First-principles data

A C_i center in palladium (Fm-3m, #225) (under 1 bar each of CH4 and H2, if no compound forms) was studied in PBEsol on rescaled r2SCAN geometries (remark: the same calculation in r2SCAN missed its lab check on heats of solution; run without spin, though r2SCAN would give the crystal moments), where its base-10 logarithm of the solid solubility of carbon at 100 °C in atoms per matrix atom equals -11.7 and its base-10 logarithm of the solid solubility of carbon at 400 °C in atoms per matrix atom equals -4.1.
Within r2SCAN, C bound to a monovacancy in columbium (Im-3m, #229) (vacancies in equilibrium, under 1 bar each of CH4 and H2, if no compound forms) (remark: not checked against measurements) is found to have a base-10 logarithm of the solid solubility of carbon at 100 °C in atoms per matrix atom of -24.6, a base-10 logarithm of the solid solubility of carbon at 400 °C in atoms per matrix atom of -10.7 and a base-10 logarithm of the solid solubility of carbon at 800 °C in atoms per matrix atom of -4.0.
Within r2SCAN, a C_i center in elemental tantalum (Im-3m, #229) (under 1 bar each of CH4 and H2, if no compound forms) (remark: this method missed its lab check on heats of solution; beyond the dilute limit, so only a formal value) is found to have a base-10 logarithm of the solid solubility of carbon at 100 °C in atoms per matrix atom of 9.6, a base-10 logarithm of the solid solubility of carbon at 400 °C in atoms per matrix atom of 7.8 and a base-10 logarithm of the solid solubility of carbon at 800 °C in atoms per matrix atom of 7.2.
A C_i center in elemental rhodium (Fm-3m, #225) (under 1 bar each of CH4 and H2, if no compound forms) was studied in r2SCAN+rVV10 on rescaled r2SCAN geometries (remark: the same calculation in r2SCAN missed its lab check on heats of solution), where its base-10 logarithm of the solid solubility of carbon at 100 °C in atoms per matrix atom equals -19.7, its base-10 logarithm of the solid solubility of carbon at 400 °C in atoms per matrix atom equals -8.6 and its base-10 logarithm of the solid solubility of carbon at 800 °C in atoms per matrix atom equals -3.2.
C bound to a monovacancy in platinum (Fm-3m, #225) (vacancies in equilibrium, under 1 bar each of CH4 and H2, if no compound forms) was studied in r2SCAN+rVV10 on rescaled r2SCAN geometries (remark: not checked against measurements; run without spin, though r2SCAN would give the crystal moments), where its base-10 logarithm of the solid solubility of carbon at 100 °C in atoms per matrix atom equals -35.4, its base-10 logarithm of the solid solubility of carbon at 400 °C in atoms per matrix atom equals -16.9 and its base-10 logarithm of the solid solubility of carbon at 800 °C in atoms per matrix atom equals -8.1.
C bound to a monovacancy in elemental ruthenium (P63/mmc, #194) (vacancies in equilibrium, under 1 bar each of CH4 and H2, if no compound forms) was studied in r2SCAN (remark: not checked against measurements), where its base-10 logarithm of the solid solubility of carbon at 100 °C in atoms per matrix atom equals -53.7, its base-10 logarithm of the solid solubility of carbon at 400 °C in atoms per matrix atom equals -27.1 and its base-10 logarithm of the solid solubility of carbon at 800 °C in atoms per matrix atom equals -14.4.
Within PBEsol on rescaled r2SCAN geometries, a C_i center in titanium trialuminide (I4/mmm, #139) (under 1 bar each of CH4 and H2, if no compound forms) (remark: not checked against measurements) is found to have a base-10 logarithm of the solid solubility of carbon at 100 °C in atoms per matrix atom of -13.0 and a base-10 logarithm of the solid solubility of carbon at 400 °C in atoms per matrix atom of -5.0.
A C_i center in vanadium metal (Im-3m, #229) (under 1 bar each of CH4 and H2, if no compound forms) was studied in r2SCAN (remark: this method missed its lab check on heats of solution; run without spin, though r2SCAN would give the crystal moments; beyond the dilute limit, so only a formal value), where its base-10 logarithm of the solid solubility of carbon at 100 °C in atoms per matrix atom equals 9.6, its base-10 logarithm of the solid solubility of carbon at 400 °C in atoms per matrix atom equals 7.8 and its base-10 logarithm of the solid solubility of carbon at 800 °C in atoms per matrix atom equals 7.2.
A C_i center in nickel monoaluminide (Pm-3m, #221) (under 1 bar each of CH4 and H2, if no compound forms) was studied in r2SCAN+rVV10 on rescaled r2SCAN geometries (remark: not checked against measurements), where its base-10 logarithm of the solid solubility of carbon at 100 °C in atoms per matrix atom equals -48.2, its base-10 logarithm of the solid solubility of carbon at 400 °C in atoms per matrix atom equals -24.2 and its base-10 logarithm of the solid solubility of carbon at 800 °C in atoms per matrix atom equals -12.9.
Interstitial C in Ni3Si (Pm-3m) (under 1 bar each of CH4 and H2, if no compound forms) was studied in r2SCAN (remark: not checked against measurements), where its base-10 logarithm of the solid solubility of carbon at 100 °C in atoms per matrix atom equals -29.6, its base-10 logarithm of the solid solubility of carbon at 400 °C in atoms per matrix atom equals -14.5 and its base-10 logarithm of the solid solubility of carbon at 800 °C in atoms per matrix atom equals -7.2.
Within PBEsol on rescaled r2SCAN geometries, a C_i center in titanium (P63/mmc, #194) (under 1 bar each of CH4 and H2, if no compound forms) (remark: the same calculation in r2SCAN missed its lab check on heats of solution; beyond the dilute limit, so only a formal value) is found to have a base-10 logarithm of the solid solubility of carbon at 100 °C in atoms per matrix atom of 15.1, a base-10 logarithm of the solid solubility of carbon at 400 °C in atoms per matrix atom of 10.7 and a base-10 logarithm of the solid solubility of carbon at 800 °C in atoms per matrix atom of 8.9.
Within r2SCAN+rVV10 on rescaled r2SCAN geometries, C bound to a monovacancy in wolfram (Im-3m, #229) (vacancies in equilibrium, under 1 bar each of CH4 and H2, if no compound forms) (remark: not checked against measurements) is found to have a base-10 logarithm of the solid solubility of carbon at 100 °C in atoms per matrix atom of -53.6, a base-10 logarithm of the solid solubility of carbon at 400 °C in atoms per matrix atom of -27.1 and a base-10 logarithm of the solid solubility of carbon at 800 °C in atoms per matrix atom of -14.5.